First-principles data

With r2SCAN, we obtain for F on O's site in amorphous In-Ga-Zn oxide (In:Ga:Zn = 2:3:1) (Fermi level at the conduction band minimum, against ½F2 and ½O2) (remark: a learned potential made the glass; not checked against measurements; some of its traps are shallow in r2SCAN, and may ionise in a larger cell) a standard deviation over sites of the formation energy (charge -1) of 0.69 eV.
Calculations on La₂Ni₃ (space group Cmce) (r2SCAN-optimized geometry with lattice parameters a < c < b) with LAK + Boltzmann transport with a constant relaxation time (remark: the same calculation in r2SCAN missed its lab check on Hall coefficients for a constant mean free path; the mean Hall coefficient's sign depends on the scattering that is assumed) yield an ordinary weak-field Hall coefficient at 295 K (negative if electron-like) (field along a) of 1.11 ×10⁻¹⁰ m³/C, an ordinary weak-field Hall coefficient at 295 K (negative if electron-like) (field along b) of 3.76 ×10⁻¹⁰ m³/C, an ordinary weak-field Hall coefficient at 295 K (negative if electron-like) (field along c) of -1.88 ×10⁻¹⁰ m³/C and an ordinary weak-field Hall coefficient at 295 K (negative if electron-like) (averaged over directions) of 1.00 ×10⁻¹⁰ m³/C.
Calculations on a surface Al atom (bonded to H and 3 O; 0.6 Å above the adsorbate-free surface's top heavy atom; one of 2 alike) beside reacted SiH2 (split into Si (on O) and 2 × H (on Al)) on bare alpha-Al₂O₃ (0001) (coverage 0.73 × 10¹⁴ cm⁻²) with r2SCAN+rVV10 (remark: other products may be lower) yield a bond length Al-H of 1.58 Å, a shortest bond length Al-O of 1.73 Å and a longest bond length Al-O of 1.91 Å.
Calculations on the reaction C4H9S* + H* → BuSH at a full inhibitor layer of butanethiol (bound by BuSH + OH* → C4H9S* + H2O; 3.0 per nm²) on hydroxylated (1̄11) surface of monoclinic ZrO₂, with 4.5 bridging OH groups per nm² (1.33 nm² supercell) with transition-state theory on HSE06-D3(BJ)//r2SCAN+rVV10 (remark: r2SCAN+rVV10 missed its lab check on layers' densities and losses; the loss may only thin the layer) yield a log10 of the net rate per site in s⁻¹, ignoring competing reactions (150 °C) of -6.2, a log10 of the net rate per site in s⁻¹, ignoring competing reactions (250 °C) of -1.4, a log10 of the net rate per site in s⁻¹, ignoring competing reactions (350 °C) of 1.8 and a log10 of the net rate per site in s⁻¹, ignoring competing reactions (450 °C) of 4.0.